DFT results

Ti6PtBi (space group Pm-3) was studied in DFT (r2SCAN), where its shear modulus of elasticity equals 71.2 GPa, its elastic modulus (E) equals 182 GPa, its Poisson coefficient equals 0.28, its crystal density equals 8.41 g/cm³, its bulk modulus under hydrostatic loading equals 136 GPa and its universal anisotropy factor AU equals 0.09.
Within DFT (r2SCAN), BiAuO2 (space group P21/m, No. 11) is found to have a shear modulus of elasticity of 21.2 GPa, an elastic modulus (E) of 57.2 GPa, a Poisson coefficient of 0.35, a crystal density of 10.4 g/cm³, a bulk modulus under hydrostatic loading of 59.9 GPa and a universal anisotropy factor AU of 2.3.
FeCr2Se4 (space group C2/m, No. 12) was studied in DFT (r2SCAN), where its shear modulus of elasticity equals 40.4 GPa, its elastic modulus (E) equals 100 GPa, its Poisson coefficient equals 0.24, its crystal density equals 5.81 g/cm³, its bulk modulus under hydrostatic loading equals 64.3 GPa and its universal anisotropy factor AU equals 0.37. When it is measured, the density is 5.71 g/cm³ (monoclinic, NiAs-related, X-ray).
NiSbAsO6 (space group P-31c) was studied in r2SCAN+U, where its shear modulus of elasticity equals 83.0 GPa, its elastic modulus (E) equals 212 GPa, its Poisson coefficient equals 0.28, its crystal density equals 6.13 g/cm³, its bulk modulus under hydrostatic loading equals 150 GPa and its universal anisotropy factor AU equals 0.52.
Within DFT (r2SCAN), Ba2BiGa11O20 (space group Cm, No. 8) is found to have a shear modulus of elasticity of 50.8 GPa, an elastic modulus (E) of 130 GPa, a Poisson coefficient of 0.28, a crystal density of 5.82 g/cm³, a bulk modulus under hydrostatic loading of 97.0 GPa and a universal anisotropy factor AU of 0.23.
Within DFT (r2SCAN), YCrS3 (space group Pnma, No. 62) is found to have a shear modulus of elasticity of 48.0 GPa, an elastic modulus (E) of 122 GPa, a Poisson coefficient of 0.28, a crystal density of 4.13 g/cm³, a bulk modulus under hydrostatic loading of 89.6 GPa and a universal anisotropy factor AU of 0.40.
Within r2SCAN+rVV10, Sr5SbP2 (space group I4/mcm, No. 140) is found to have a shear modulus of elasticity of 28.1 GPa, an elastic modulus (E) of 67.6 GPa, a Poisson coefficient of 0.20, a crystal density of 4.04 g/cm³, a bulk modulus under hydrostatic loading of 37.5 GPa and a universal anisotropy factor AU of 0.08.
Within r2SCAN+rVV10, CsK2Au3Bi2 (space group R-3m, No. 166) is found to have a shear modulus of elasticity of 11.7 GPa, an elastic modulus (E) of 30.0 GPa, a Poisson coefficient of 0.28, a crystal density of 7.94 g/cm³, a bulk modulus under hydrostatic loading of 22.5 GPa and a universal anisotropy factor AU of 0.54.
Within DFT (r2SCAN), Bi2Pd3O8 (space group C2/m) is found to have a shear modulus of elasticity of 25.4 GPa, an elastic modulus (E) of 71.7 GPa, a Poisson coefficient of 0.41, a crystal density of 8.01 g/cm³, a bulk modulus under hydrostatic loading of 133 GPa and a universal anisotropy factor AU of 9.8.
UCo4B (space group P6/mmm, No. 191) was studied in DFT (r2SCAN), where its shear modulus of elasticity equals 81.7 GPa, its elastic modulus (E) equals 213 GPa, its Poisson coefficient equals 0.30, its crystal density equals 11.2 g/cm³, its bulk modulus under hydrostatic loading equals 179 GPa and its universal anisotropy factor AU equals 0.05.
Hf2Ni3CuAl2 (space group P3m1, No. 156) was studied in DFT (r2SCAN), where its shear modulus of elasticity equals 86.8 GPa, its elastic modulus (E) equals 221 GPa, its Poisson coefficient equals 0.27, its crystal density equals 9.38 g/cm³, its bulk modulus under hydrostatic loading equals 163 GPa and its universal anisotropy factor AU equals 0.04.
Within DFT (r2SCAN), chromium aluminum carbide MAX phase (space group P63/mmc, No. 194) is found to have a shear modulus of elasticity of 134 GPa, an elastic modulus (E) of 317 GPa, a Poisson coefficient of 0.18, a crystal density of 5.27 g/cm³, a bulk modulus under hydrostatic loading of 167 GPa and a universal anisotropy factor AU of 0.01. In the lab, Cr2AlC (P63/mmc) shows a shear modulus of 121 GPa (ceramic), a Young's modulus of 278 GPa (polycrystal, 298 K, hot-pressed at 1400 C for 1 h), a Poisson's ratio of 0.2, a density of 5.24 g/cm³ (theoretical density from lattice parameters) and a bulk modulus of 166 GPa (anvil cell compression).